Simulation summary

- two-atom system of uncharged Na and Cl in free space, putative electronic ground state: scalar-relativistic r2SCAN ε_HOMO(R = 1.5 Å) -4.94 eV, ε_HOMO(R = 1.6 Å) -5.34 eV, ε_HOMO(R = 1.8 Å) -5.87 eV, ε_HOMO(R = 2 Å) -5.94 eV
- a-HfO2 with OH coverage of 6.7 nm⁻², surface O atom (bonded to 2 H and Hf; donating 2 H bonds to O; 1.2 Å below the adsorbate-free surface's top heavy atom) beside reacted CF3COOH (split into C2F3O2 (on Hf) and H (on O)), areal coverage of 0.84 per square nanometer: PBEsol ΔSCF on r2SCAN+rVV10 geometries (remark: its lab check passed, but had no case like this; one small patch, and a learned potential made the glass; other products may be lower) O 1s XPS binding energy referred to the vacuum level of the surface before adsorption and calibrated to a single measured peak 538.17 eV, O 1s core-level shift with respect to the substrate line 3.66 eV
- LuCuSi (space group P63/mmc, No. 194), r2SCAN-relaxed structure: PBEsol mean Fermi velocity vF 5.18 ×10⁵ m/s
- added Ir atom in a-Ru37Ta37N26, inserted into the largest voids, then relaxed, average over sites: RPBE on r2SCAN geometries (remark: the same calculation in r2SCAN missed its lab check; a learned potential made the glass; single hops understate the barrier to diffusion) minimum single-hop barrier 1.49 eV, saddle-point energy of the lowest-barrier hop relative to bulk Ir 2.49 eV
- aqueous cleavage of the Si-O bond of Si(OH)2-O in the ring Si(OH)2O(SiH2O)3 (a cluster model of SiO2) by acid hydrolysis with H3O⁺, plus 3 explicit H2O, etchant conc. 1 M, proceeding associatively: ωB97M-V/C-PCM//B3LYP-D4 (remark: this method missed its lab check; probably too high, as the hydronium must stay beside the bond) G(reactant complex) − G(separated reactants) at 25 °C 42.9 kJ/mol, relative free energy ΔG of the adduct IM1 at 25 °C (separated reactants taken as zero) 97.5 kJ/mol, ΔG(IM2) relative to isolated reactants (adduct, T = 25 °C) 89.5 kJ/mol, TS3 free energy vs. free reactants (H transfer with Si-O bond rupture, 25 °C) 89.1 kJ/mol, free energy of the product complex with respect to the isolated reactants at 25 °C 62.6 kJ/mol
- hydroxylated monoclinic ZrO2(-111), with 4.5 bridging OH per nm², reaction O-H* + ZrCp(NMe2)3 → O-Zr(C5H5)(NMe2)2* + HNMe2 (first ligand exchange), 1.33 nm² cell: ωB97M-V//r2SCAN+rVV10 (remark: not checked against measurements; a more strongly bound state lies off this path) pre-reaction adsorption energy, negative when bound -1.57 eV
- LaRhIn (space group P-62m, No. 189), r2SCAN-relaxed structure: r2SCAN + SOC + Boltzmann transport with a constant mean free path (remark: the same calculation in r2SCAN missed its lab check; a component's sign depends on the scattering that is assumed) low-field ordinary Hall constant at 295 K for a field applied along the a direction (positive if hole-like) -1.49 ×10⁻¹⁰ m³/C, ordinary weak-field Hall coefficient at 295 K with the field along the c axis (negative for electron-like carriers) 2.10 ×10⁻¹⁰ m³/C, directional mean of the ordinary Hall coefficient for ωcτ ≪ 1 at 295 K (RH < 0 for electrons) -0.290 ×10⁻¹⁰ m³/C
- amorphous SiO2 with 4.1 OH per nm², band of the Si-O stretch of OH bonded to Si (mixed with the motion of the slab's own bonds; one mode per cell) at the reacting site after the step O-H* + (O)2HfCl2* → (O)3HfCl* + HCl (earlier: HfCl4 binds at O-H and loses Cl as HCl, then the grafted group loses Cl as HCl to another O-H), 1.5 nm² cell: r2SCAN+rVV10 (remark: such values missed their lab check in r2SCAN+rVV10; one small patch, and a learned potential made the glass; the product may have lower forms) harmonic normal-mode frequency 952 cm^-1, harmonic frequency of the deuterated isotopologue (D replacing H) 931 cm^-1
- rutile TiO2 with 1 Be for Ti and 2 Ta for Ti in 16 formula units, lowest arrangement found, stress-free, space group Cm, the ideal rutile cell's axes a ≤ b: PBEsol (remark: not checked against measurements; the rutile cell is partly reconstructed; the rutile cell can't hold a distortion that may lower it) a 4.608 Å, lattice parameter b 4.665 Å, unit cell parameter c 2.942 Å, unit-cell volume per formula unit (V/Z) 31.61 Å^3, largest deviation of α, β or γ from 90° 0.1 deg
- the gas-phase ion-pair formation e⁻ + AlH(OH) → Al(OH)⁺ + H⁻ + e⁻: ωB97M-V//ωB97X-D3(BJ) (remark: not checked against measurements) thermodynamic energy threshold E_thr at 0 K 9.61 eV
- (0001) surface of β-Si3N4 covered with NH2 (6.0 nm⁻²) and NH (6.0 nm⁻²), reaction N-H* + SiH2(NEt2)2 → N-SiH(NEt2)2* + H2 (first ligand exchange), 1.50 nm² supercell: HSE06-D3(BJ)//r2SCAN+rVV10 theoretical E_LUMO − E_HOMO of the thin slab before the step (surface states counted) 4.14 eV, E_HOMO (slab, vs. vacuum, before reaction) -4.87 eV, slab LUMO energy relative to vacuum before the reaction step -0.73 eV, theoretical E_LUMO − E_HOMO of the thin slab in the TS configuration (surface states counted) 4.34 eV, theoretical thin-slab band gap including surface states after the reaction and removal of any gaseous product 4.16 eV, top of the slab's occupied states referenced to vacuum after the step once any gaseous product has left -4.94 eV
- Y/Ta-codoped Hf0.5Zr0.5O2 in the antipolar Pbca phase, 6.25 cation% Y and 6.25 cation% Ta, 0 GPa, Hf14Zr14Y2Ta2O64 quasirandom supercell, single configuration: r2SCAN+rVV10 Ta effective coordination number 6.8, average bond distance of Ta to its bonded neighbors 2.052 Å, O effective coordination number 3.4, average bond distance of O to its bonded neighbors 2.137 Å
- bixbyite indium sesquioxide (space group Ia-3, No. 206), N replacing O next to F replacing O (N_O–F_O), lowest-energy configuration for each charge state: HSE06 (remark: the supercell may bias an open shell's anisotropy; not checked against measurements) formation energy relative to the unstrained crystal at -1.5% hydrostatic volume strain, charge +1, Fermi energy at the valence band edge 76 meV, formation energy relative to the unstrained crystal at +1.5% hydrostatic volume strain, charge +1, Fermi energy at the valence band edge -76 meV, E_form(ε = +1%) − E_form(ε = 0), uniaxial σ ∥ [110], q = +1, EF = EV, lowest-energy orientation -52 meV
- gaseous pyridazine: PBE0-D3(BJ)//ωB97X-D3(BJ) (remark: this method's mean absolute error is over its lab check's limit; more diffuse functions might bind the anion more; the ion is at best metastable; a dipole-bound anion wouldn't show in this basis) adiabatic electron affinity (AEA) 0.01 eV
- aqueous cleavage of the Si-O bond of Si(OPO(OH)2)(OSiH3)2-OSiH3 (a cluster model of SiO2) by HF2⁻, plus 3 explicit H2O, etchant conc. 1 M, proceeding associatively: r2SCAN-D4/SMD//B3LYP-D4 (remark: this method missed its lab check) G(reactant complex) − G(separated reactants) at 25 °C -28.4 kJ/mol, ΔG_TS1 referenced to the separate reactants (Si–F bond making and H transfer, T = 25 °C) -2.0 kJ/mol, relative free energy ΔG of the adduct IM1 at 25 °C (separated reactants taken as zero) -14.4 kJ/mol, relative Gibbs energy of TS2 (2 H transfers, 25 °C, separated reactants = 0) -9.5 kJ/mol, ΔG(IM2) relative to isolated reactants (adduct, T = 25 °C) -7.3 kJ/mol, relative Gibbs energy of TS3 (Si-O scission, 25 °C, separated reactants = 0) -2.8 kJ/mol
- Ru2Al3 (space group I4/mmm, No. 139), Cl substituting for Ru in an off-center position: PBEsol (remark: not checked against measurements) formation energy above that of the most favorable Cl site, at the Ru-rich extreme where the formation energy of a native defect falls to zero 3.49 eV, formation energy above that of the most favorable Cl site, at the Al-rich extreme where the formation energy of a native defect falls to zero 0.00 eV, E_f − E_f,min for Cl sites at mid-range chemical potentials 1.67 eV